Fe2RuGe (Pmmm); r2SCAN meta-GGA; mean Bader charge on iron atoms: 0.29 e; mean Bader charge on ruthenium atoms: -0.60 e; mean Bader charge on germanium atoms: 0.02 e
In2TbPmTe4 (P2/m); r²SCAN+rVV10; Te 5s-band center vs. EF (occupied states): -11.89 eV; per-atom electron population of the occupied Te(5p) states: 4.5; Te 5p-band center vs. EF (occupied states): -3.44 eV
MgZrPd6 (P4/mmm); r2SCAN meta-GGA; C_abs/V of a small sphere in water (400–700 nm): 10 μm²/μm³; C_abs/V of a small sphere in water (700–1350 nm): 5.4 μm²/μm³
YCaBaSbO6 (F-43m); r2SCAN meta-GGA; density-of-states mass of conduction electrons: 0.39 m_e; conduction-band effective DOS at 300 K: 6.1e+18 cm^-3; spacing of the two lowest CBs: 0.45 eV; mh: 2.1 m_e; mdh*: 6.5 m_e; effective density of states at the valence band edge at 300 K: 4.2e+20 cm^-3